| compound | space group | functional | result |
|---|---|---|---|
| C16H16N4O4 | P-1, triclinic | r2SCAN+rVV10 | energy separation between the two highest valence bands 0.01 eV |
| Ca3NiP4 | Immm | r2SCAN | average Bader volume of Ca 14.0 Å^3; average Bader volume of Ni 16.1 Å^3; average Bader volume of P 27.1 Å^3 |
| AlGaLa2O6 | C2/m, monoclinic | r2SCAN shifted to the HSE06 gap | optical absorption edge at 1 μm⁻¹ (direct transitions only) 6.03 eV; calculated energy difference ΔE (absorption onset minus band gap) 0.71 eV; optical absorption edge at 10 μm⁻¹ (direct transitions only) 6.22 eV; 589 nm absorption coefficient due to k-conserving transitions 0.00 per μm; maximum theoretical PV efficiency for a 0.5-micrometer-thick absorber (direct absorption only) 0.0 % |
| CeSbO4Cl | C2/m, monoclinic | r2SCAN | calculated minimum direct energy gap 1.71 eV; calculated band gap including spin-orbit coupling 1.57 eV |
| Ba12PdPt5 | C2/m | r2SCAN+rVV10 | Ba 5d PDOS at EF (states/eV/Ba atom) 0.47; Pd 4d PDOS at EF (states/eV/Pd atom) 0.028; Pt 5d PDOS at EF (states/eV/Pt atom) 0.030 |
| Au2K3RbAs2 | Pm, monoclinic | r2SCAN+rVV10 shifted to the HSE06 gap | calculated energy difference ΔE (absorption onset minus band gap) 0.52 eV; optical absorption edge at 10 μm⁻¹ (direct transitions only) 2.35 eV; 589 nm absorption coefficient due to k-conserving transitions 1.7 per μm; maximum theoretical PV efficiency for a 0.5-micrometer-thick absorber (direct absorption only) 20.1 % |
| Zn11PdBa | C2/m, monoclinic | r2SCAN | magnitude of CQ(Pd) 16.8 MHz; frequency of the uppermost Pd NQR line 4.87 MHz |
| RuLaAsN | P4/nmm, tetragonal | r2SCAN | abs. cross section per particle volume (small sphere in water, 400–700 nm) 9.1 μm²/μm³; abs. cross section per particle volume (small sphere in water, 700–1350 nm) 3.1 μm²/μm³ |